DFT results

| Crystal | Symmetry | Method | Valence-band separation E$_{v1}$ − E$_{v2}$ [eV] |
|---|---|---|---|
| C4H6B12Cs2I12N2 | C2/m | r2SCAN+rVV10 | 0.09 |
| Ag$_{2}$BaF$_{8}$Zr | P2/m, #10 | r²SCAN | 0.29 |
| Sr2Cu2ZrSe5 | C2/m | r²SCAN | 0.00 |
| In$_{2}$N$_{2}$Sr | P6$_{3}$/mmc, #194 | r²SCAN | 0.56 |
| O$_{6}$SnSr$_{2}$Zr | Fm$\bar{3}$m, #225 | r²SCAN | 0.00 |
| B$_{2}$K$_{2}$La$_{2}$O$_{7}$ | P2$_{1}$/c, #14 | r²SCAN | 0.00 |
| Ca$_{3}$F$_{8}$Hg | Pm$\bar{3}$m, #221 | r²SCAN | 0.25 |
| alpha-lithium aluminate | - | r²SCAN | 0.06 |